Computed values

We ran PET-OMat-S (machine-learned potential) on Ti3Ru4Ni2Al3 [P-3m1] (P-3m1 order with 33% unlike pairs) and found that its configurational energy relative to the ordered P-3m1 structure containing 67% unlike pairs is -0.377 meV atom⁻¹.